Simulation summary

formula, symmetry, theory, formation energy per atom [eV per atom]
Ba3ZnIr2O9, #194, r2SCAN, -1.94